HSE06@PBE predicts that Sn2S3Se (P3m1) (+0.75% biaxial strain in the (0001) plane) has a calculated E$_{gap}$ of 1.25 eV.
GGA-PBE predicts that Al$_3$PAsSb (P3m1, trigonal) has a formation energy from the elements of -0.37 eV/atom.
PBE+D2 gives MnZn$_3$ (Pm$\bar{3}$m, cubic) (remark: not the ground state) a DOS near E$_F$ (about ±0.2 eV) of 0.542 states/eV per atom, an average Fermi velocity of 4.969 10⁵ m/s, a spin polarization around the Fermi energy of -18.32 % and a maximum atom-resolved spin moment of 2.684 Bohr magnetons. As measured, MnZn3 (α) has an ordered moment of 2.5 μB (for Mn, neutron diffraction).
DFT-LDA predicts that a free-standing 2D crystal of MnC2N2S2 (in the CoC2N2S2 lattice) has a DOS near E$_F$ (about ±0.2 eV) of 0.260 states/eV per atom, a spin polarization around the Fermi energy of -99.71 % and a maximum atom-resolved spin moment of 1.008 Bohr magnetons.
PET-MAD-S 1.6 (machine-learned potential) predicts that TaW$_2$Mo$_2$C$_5$ (P3m1, trigonal) (P3m1 atomic arrangement with 20% mixed pairs) has a volume per atom of 10.7 Å³ per atom.
GGA-PBEsol gives HfZrNbN3 (P-3m1) (+3% biaxial strain in the (0001) plane) a DOS near E$_F$ (about ±0.4 eV) of 0.363 states/eV per atom, a strain energy per atom of 29.23 meV per atom and a mean in-plane stress σ$_∥$ (positive = tensile) of 13.82 GPa.
DFT-LDA gives ordered Ge$_{0.25}$Si$_{0.75}$C (Pmm2, orthorhombic) (-2% (001) biaxial strain) a calculated E$_{gap}$ of 0.00 eV.
GGA-PBEsol predicts that a nanosheet of GeSc$_2$Te$_4$ (remark: without LO-TO splitting) has a highest-frequency Γ mode without LO–TO splitting of 247 cm^-1.